Calculated properties

Calculations on the (100) surface of Ir8In in I4/mmm (8.2 Å film) with r2SCAN+SOC yield a density of states within about 0.2 eV of the Fermi level of 1.276 states/eV per atom.
With r2SCAN meta-GGA, we obtain for a Mg8Ag2In(010) slab in Imm2, orthorhombic (slab thickness = 21.3 Å) a density of states within about 0.2 eV of the Fermi level of 0.343 states/eV per atom.
With rev-vdW-DF2, we obtain for a Ti4MoIr5(110) slab in P4/mmm, tetragonal (slab thickness = 8.1 Å) a density of states within about 0.2 eV of the Fermi level of 0.911 states/eV per atom.
With TASK, we obtain for the (100) surface of TiCo3 in I4/mmm (5.3 Å film) (remark: doubtful) a density of states within about 0.2 eV of the Fermi level of 0.809 states/eV per atom, a spin polarisation near the Fermi level of -41.21 % and a largest spin moment on one atom of 2.011 μB.